Computed values

[DFT-HSE06] rhombohedral AlH3Li4O2 [R-3m, no. 166]: theoretical energy gap = 5.11 eV
[r²SCAN+rVV10] tetragonal In2MgP4Sn [I-42m, no. 121]: density = 4.10 g/cm3, energy above the convex hull of competing phases = 0 meV atom⁻¹, E_coh = 3.47 eV/atom
[DFT (LDA)] orthorhombic BP5 [Amm2, no. 38]: 1/α at 30.4 nm (TDDFT) = 193.2 nm, 1/α at 58.4 nm (TDDFT) = 23.4 nm, R(30.4 nm) from TDDFT = 0.31 %, R(58.4 nm) from TDDFT = 14.5 %, ratio of the absorption depth at 30.4 nm to that at 58.4 nm = 8.3
[DFT-r2SCAN] trigonal H7LuOsSr [P3m1, no. 156]: V/N = 11.1 Å^3/atom